MoCu6 (space group P6/mcc) | r2SCAN | atomic volume 12.3 Å³/atom
Sc(AsF6)F2 (space group Pmn21) | r²SCAN+rVV10 | crystallographic density D_x 2.95 g/cc | E_compound − E_competing phases 6 meV/atom | cohesive energy (E_coh) 4.49 eV/atom
In2Ga3N5 (space group P3m1) | r2SCAN | total magnetic moment per atom 0.00 μB/atom
MgTi(BO3)2 (space group P-31c) | r²SCAN+U | total magnetic moment per atom 0.00 μB/atom
Be2TeSe (space group I-42d) | diffusion Monte Carlo on cohesion (with LDA's fixed nodes) | DMC atomization energy per atom 3.68 eV/atom
Cs4AuSn3 (space group I-4) | HSE06 | computed band gap 1.46 eV
chalcopyrite CuAlS2 | r2SCAN | ε_elec from r2SCAN 6.00
SiB5C (space group Cm) | r²SCANh | total magnetic moment per atom 0.00 μB/atom